We ran r²SCAN on Ge incorporated on the Nb sublattice in potassium niobate (Amm2) (1 out of 8) (remark: doubtful: the moment doesn't fit the electron count, so bands are partly filled on this k-mesh) and found that its total magnetization of the cell is 0.732 μ_B and its largest local magnetic moment (spin contribution) is 0.093 μ_B.
We ran TM on Cl incorporated on the O sublattice (next to 1 Nb) in Mg3Nb2O8 (C2/m) (1 out of 16) (remark: doubtful) and found that its total magnetization of the cell is 0.055 μ_B and its largest local magnetic moment (spin contribution) is 0.054 μ_B.
We ran r²SCAN on a neutral Fe monovacancy in FeLaO6SnSr (Pc) (40-atom supercell) (remark: not the ground state; doubtful: two programs disagree under PBEsol) and found that its total magnetization of the cell is 12 μ_B.
When I incorporated on the Te sublattice (site 1 of 2) in Cu2MgSSiTe3 (Cm) (1 out of 12) is calculated with LDA (remark: doubtful: the moment doesn't fit the electron count, so bands are partly filled on this k-mesh), the total magnetization of the cell is 0.671 μ_B and the largest local magnetic moment (spin contribution) is 0.334 μ_B.
We ran PBEsol on Ru incorporated on the Si sublattice in CdI2-type silicon disulfide (1 out of 9) (remark: doubtful: the moment doesn't fit the electron count, so bands are partly filled on this k-mesh) and found that its total magnetization of the cell is 1.84 μ_B and its largest local magnetic moment (spin contribution) is 1.029 μ_B.
When a neutral F vacancy in NaNiSO4F (C2/c) (32-atom cell) is calculated with PBEsol (remark: not the ground state), the total magnetization of the cell is 7 μ_B and the largest local magnetic moment (spin contribution) is 1.614 μ_B.
We ran MS-PBEl on Hf incorporated on the Cu sublattice in delafossite CuO2Sc (R-3m) (1 out of 7) and found that its total magnetization of the cell is 0.999 μ_B and its largest local magnetic moment (spin contribution) is 0.373 μ_B.
When Ag substituting for Ca in Ca2SnO4 (Pbam) (1 in 8) is calculated with MS1, the total magnetization of the cell is 1 μ_B and the largest local magnetic moment (spin contribution) is 0.424 μ_B.
We ran PBEsol on O incorporated on the P sublattice in a sheet of germanium phosphide (1 out of 18) (remark: doubtful) and found that its total magnetization of the cell is 0.499 μ_B and its largest local magnetic moment (spin contribution) is 0.020 μ_B.
We ran PBEsol on a neutral Co-on-Li antisite in LiZrCoGe (F-43m) (32-atom cell) and found that its total magnetization of the cell is 2.001 μ_B and its largest local magnetic moment (spin contribution) is 1.305 μ_B.
When a neutral As monovacancy (site 2 of 5) in As5Ga4In2P (Cm) (36-atom supercell) is calculated with PBEsol+D3 (remark: doubtful), the total magnetization of the cell is 0.000 μ_B and the largest local magnetic moment (spin contribution) is 0.000 μ_B.
When Br incorporated on the I sublattice (3-fold site) in americium(II) iodide (P21/c) (1 out of 16) is calculated with HISS, the total magnetization of the cell is 56 μ_B and the largest local magnetic moment (spin contribution) is 6.738 μ_B.
We ran r2SCAN+D3(BJ) on Cr incorporated on the Te sublattice (site 3 of 3) in alpha-arsenic telluride (1 out of 18) (remark: doubtful: the moment doesn't fit the electron count, so bands are partly filled on this k-mesh) and found that its total magnetization of the cell is 3 μ_B and its largest local magnetic moment (spin contribution) is 3.414 μ_B.
When a neutral Ir monovacancy in AlCoIrTa (R3m) (32-atom supercell) is calculated with r²SCAN, the total magnetization of the cell is 0.966 μ_B and the largest local magnetic moment (spin contribution) is 1.654 μ_B.
We ran r2SCAN+rVV10 on Fe incorporated on the Si sublattice in β-K2SO4-type barium orthosilicate (1 out of 4) and found that its total magnetization of the cell is 4 μ_B and its largest local magnetic moment (spin contribution) is 2.893 μ_B.
When Zn substituting for In in InAsS4 (I-4) (1 in 5) is calculated with r²SCAN (remark: doubtful: the moment doesn't fit the electron count, so bands are partly filled on this k-mesh), the total magnetization of the cell is 0.703 μ_B and the largest local magnetic moment (spin contribution) is 0.058 μ_B.